When a nearest-neighbor Se(Si)–Sb(Si) pair in diamond cubic Si (ground-state configuration in each charge state) is calculated with HSE06, the change in formation energy at a hydrostatic volume change of -1.5% (charge +1, Fermi level at the valence band top) is 143 meV, the change in formation energy at a hydrostatic volume change of +1.5% (charge +1, Fermi level at the valence band top) is -142 meV, the change in formation energy at -2% biaxial strain in the (001) plane in the most favourable orientation (charge +1, Fermi level at the valence band top) is 307 meV, the change in formation energy at +2% biaxial strain in the (001) plane in the most favourable orientation (charge +1, Fermi level at the valence band top) is -96 meV, the change in formation energy at -1% strain under uniaxial stress along [110] in the most favourable orientation (charge +1, Fermi level at the valence band top) is 90 meV and the change in formation energy at +1% strain under uniaxial stress along [110] in the most favourable orientation (charge +1, Fermi level at the valence band top) is -58 meV.